Computed values

Within r2SCAN, Co2Al3 (P-3m1) is found to have a formation enthalpy of -0.35 eV atom⁻¹.
Within r2SCAN, the (1 1 2) Ce2PdGa7 surface (P4mm, No. 99) (remark: on the PdGa side of (112), S next to Ce and Pd, H to Ce, Ga and Pd) is found to have a DFT-r2SCAN energy of side-by-side H2S dissociation products of -1.64 eV.